Calculated properties

- La3Cu3BiSb3 [C2]: HSE06 calculated E$_g$ (direct) 0.55 eV